DFT results

According to GFN1-xTB (tight binding), AlAg$_{8}$ (space group #139) (biaxially strained by -3% in the (110) plane) has an E$_{strained}$ − E$_{unstrained}$ of 7.534 meV per atom and a mean in-plane stress σ$_{∥}$ (positive = tensile) of -2.434 GPa.
According to BEEF-vdW, Be$_{2}$FrBO$_{3}$F$_{2}$ (space group #155) (biaxially strained by -1% in the (0001) plane) has an E$_{strained}$ − E$_{unstrained}$ of 2.114 meV per atom and a mean in-plane stress σ$_{∥}$ (positive = tensile) of -2.104 GPa.
According to r²SCAN, ZnCd$_{3}$O$_{4}$ (space group #6) (shear strain of +5.4% between the [001] and [010] directions) has an E$_{strained}$ − E$_{unstrained}$ of 2.519 meV per atom and a shear stress τ of 1.001 GPa.
At the r²SCAN level, delafossite AgAlO2 (space group R-3m) (+1.6% biaxial strain in the (10-10) plane) shows an E$_{strained}$ − E$_{unstrained}$ of 7.359 meV per atom and a mean in-plane stress σ$_{∥}$ (positive = tensile) of 6.467 GPa.
At the GGA-PBEsol level, Cs3NaMoWO8 (space group P3m1) (-0.5% biaxial strain in the (0001) plane) shows an E$_{strained}$ − E$_{unstrained}$ of 0.196 meV per atom and a mean in-plane stress σ$_{∥}$ (positive = tensile) of -0.314 GPa.
According to MACE-MPA-0 (machine-learned potential), SnAg$_{2}$BaS$_{4}$ (space group #23) (-2.4% [010] uniaxial strain) has an E$_{strained}$ − E$_{unstrained}$ of 1.355 meV per atom and an axial stress under uniaxial loading (tensile positive) of -0.698 GPa.
At the MACE-MPA-0 (machine-learned potential) level, NiSc$_{2}$Mg$_{2}$ (space group #139) (biaxially strained by +1% in the (001) plane) shows an E$_{strained}$ − E$_{unstrained}$ of 1.140 meV per atom and a mean in-plane stress σ$_{∥}$ (positive = tensile) of 0.892 GPa.
At the r²SCAN level, Mg2Si (space group Fm-3m) (+1% biaxial strain in the (001) plane) shows an E$_{strained}$ − E$_{unstrained}$ of 1.866 meV per atom and a mean in-plane stress σ$_{∥}$ (positive = tensile) of 1.396 GPa.
At the rigid-ion Morse (force field) level, Al$_{2}$BaO$_{4}$ (space group #40) (biaxially strained by +1% in the (001) plane) shows an E$_{strained}$ − E$_{unstrained}$ of 1.524 meV per atom and a mean in-plane stress σ$_{∥}$ (positive = tensile) of 1.665 GPa.
At the r2SCAN+D4 level, Ba3Au2Zn2As4 (space group P-3m1) (+1.5% uniaxial strain along [1-100]) shows an E$_{strained}$ − E$_{unstrained}$ of 1.482 meV per atom and an axial stress under uniaxial loading (tensile positive) of 1.314 GPa.
At the OFR2 level, Al$_{2}$Ga$_{2}$PAs$_{3}$ (space group #42) (biaxially strained by -1.5% in the (001) plane) shows an E$_{strained}$ − E$_{unstrained}$ of 3.876 meV per atom and a mean in-plane stress σ$_{∥}$ (positive = tensile) of -1.931 GPa.
According to SevenNet-l3i5 (machine-learned potential), Nb2V3Fe (space group R-3m) (-3% biaxial strain in the (0001) plane) has an E$_{strained}$ − E$_{unstrained}$ of 18.03 meV per atom and a mean in-plane stress σ$_{∥}$ (positive = tensile) of -6.642 GPa.
According to vdW-DF3-opt2, AlBNP (space group P3m1) (+1.5% biaxial strain in the (0001) plane) has an E$_{strained}$ − E$_{unstrained}$ of 6.689 meV per atom and a mean in-plane stress σ$_{∥}$ (positive = tensile) of 6.074 GPa.
At the GGA-PBEsol level, Zn$_{2}$BeSTe$_{2}$ (space group #186) (biaxially strained by +1.5% in the (11$\bar{2}$0) plane) shows an E$_{strained}$ − E$_{unstrained}$ of 3.926 meV per atom and a mean in-plane stress σ$_{∥}$ (positive = tensile) of 1.806 GPa.
At the PET-OMAD-S (machine-learned potential) level, rhombohedral Al$_{4}$C$_{3}$ (biaxially strained by -1% in the (10$\bar{1}$0) plane) shows an E$_{strained}$ − E$_{unstrained}$ of 2.385 meV per atom and a mean in-plane stress σ$_{∥}$ (positive = tensile) of -3.376 GPa.
According to MACE-MPA-0 (machine-learned potential), CrZnF$_{6}$ (space group #148) (-1.2% [0001] uniaxial strain) has an E$_{strained}$ − E$_{unstrained}$ of 0.360 meV per atom and an axial stress under uniaxial loading (tensile positive) of -0.711 GPa.
At the OFR2 level, ZrAl3-type Pd3In (space group I4/mmm) (+2% biaxial strain in the (100) plane) shows an E$_{strained}$ − E$_{unstrained}$ of 6.307 meV per atom and a mean in-plane stress σ$_{∥}$ (positive = tensile) of 3.265 GPa.
At the GFN1-xTB (tight binding) level, Ge$_{2}$Si (space group #156) ((0001)-plane biaxial strain: -2.25%, cell clamped out of plane) shows an E$_{strained}$ − E$_{unstrained}$ of 14.37 meV per atom and a mean in-plane stress σ$_{∥}$ (positive = tensile) of -4.588 GPa.
At the GGA-PBEsol level, Rb2NaInF6 (space group I4/m) (+2.4% biaxial strain in the (110) plane) shows an E$_{strained}$ − E$_{unstrained}$ of 4.319 meV per atom and a mean in-plane stress σ$_{∥}$ (positive = tensile) of 1.657 GPa.
At the HSEsol level, Cu$_{2}$GeS$_{3}$ (space group #44) (-2.25% [010] uniaxial strain) shows an E$_{strained}$ − E$_{unstrained}$ of 3.211 meV per atom and an axial stress under uniaxial loading (tensile positive) of -2.517 GPa.
According to MACE-MPA-0 (machine-learned potential), ZnMgCdSSe$_{2}$ (space group #9) (+1.5% strain along [010], no Poisson relaxation) has an E$_{strained}$ − E$_{unstrained}$ of 1.403 meV per atom and an axial stress under uniaxial loading (tensile positive) of 1.159 GPa.
At the PET-MAD-S 1.6 (machine-learned potential) level, PbZrBa$_{2}$O$_{6}$ (space group #225) (+1% strain along [111], no Poisson relaxation) shows an E$_{strained}$ − E$_{unstrained}$ of 1.113 meV per atom and an axial stress under uniaxial loading (tensile positive) of 2.326 GPa.
At the GAM level, Al$_{2}$NP (space group #156) (biaxially strained by -0.8% in the (11$\bar{2}$0) plane) shows an E$_{strained}$ − E$_{unstrained}$ of 1.560 meV per atom and a mean in-plane stress σ$_{∥}$ (positive = tensile) of -1.940 GPa.
According to MACE-MPA-0 (machine-learned potential), Hf3TiPd2 (space group P4mm) (-2.4% biaxial strain in the (001) plane) has an E$_{strained}$ − E$_{unstrained}$ of 7.695 meV per atom and a mean in-plane stress σ$_{∥}$ (positive = tensile) of -2.724 GPa.
At the SevenNet-0+D3(BJ) (machine-learned potential) level, B$_{5}$P$_{3}$Sb$_{2}$ (space group #160) ((0001)-plane biaxial strain: +3%, cell clamped out of plane) shows an E$_{strained}$ − E$_{unstrained}$ of 23.86 meV per atom and a mean in-plane stress σ$_{∥}$ (positive = tensile) of 8.727 GPa.
According to PET-OMat-S (machine-learned potential), TaTe$_{4}$ (space group #124) (shear strain of +2.25% between the [110] and [001] directions) has an E$_{strained}$ − E$_{unstrained}$ of 0.476 meV per atom and a shear stress τ of 0.212 GPa.
At the GGA-PBEsol level, Zn$_{3}$MgS$_{2}$Se$_{2}$ (space group #160) (-1% [0001] uniaxial strain) shows an E$_{strained}$ − E$_{unstrained}$ of 0.680 meV per atom and an axial stress under uniaxial loading (tensile positive) of -1.006 GPa.
According to spline MEAM (force field), α-Ti (space group #194) ((10$\bar{1}$0)-plane biaxial strain: +1.5%, cell clamped out of plane) has an E$_{strained}$ − E$_{unstrained}$ of 5.917 meV per atom and a mean in-plane stress σ$_{∥}$ (positive = tensile) of 3.491 GPa.
According to mBEEF, AlInCu$_{2}$S$_{4}$ (space group #121) (-4.5% [001] uniaxial strain) has an E$_{strained}$ − E$_{unstrained}$ of 7.285 meV per atom and an axial stress under uniaxial loading (tensile positive) of -2.312 GPa.
According to PET-MAD-S 1.6 (machine-learned potential), HgCd$_{2}$MgSe$_{4}$ (space group #121) (biaxially strained by -2.4% in the (001) plane) has an E$_{strained}$ − E$_{unstrained}$ of 4.390 meV per atom and a mean in-plane stress σ$_{∥}$ (positive = tensile) of -1.032 GPa.
According to DFT-LDA, TlCs$_{4}$I$_{4}$Cl (space group #79) (+0.8% [100] uniaxial strain) has an E$_{strained}$ − E$_{unstrained}$ of 0.183 meV per atom and an axial stress under uniaxial loading (tensile positive) of 0.154 GPa.
At the mBEEF level, alpha-GeTe (biaxially strained by -0.5% in the (0001) plane) shows an E$_{strained}$ − E$_{unstrained}$ of 0.050 meV per atom and a mean in-plane stress σ$_{∥}$ (positive = tensile) of -0.433 GPa.